rhombohedral La3O14Ti4Y in R-3m, no. 166 by r2SCAN => E_hull 50 meV per atom, energy of cohesion 6.98 eV per atom, D_calc 5.53 g/cc
monoclinic K2Li2O4Pu in C2/m, no. 12 by r2SCAN => abs(m_spin) on Pu (SOC) 3.36 Bohr magnetons
monoclinic Co2Ni5Pt2 in C2/m, no. 12 by r2SCAN => Js 0.93 T, P(EF) -73 %
MgRuF6 in P-31c by r2SCAN => largest sphere-integrated spin magnetic moment 1.18 Bohr magnetons, average spin splitting in the highest 1 eV of occupied states 0.046 eV, average spin splitting within 1 eV above the conduction band minimum 0.024 eV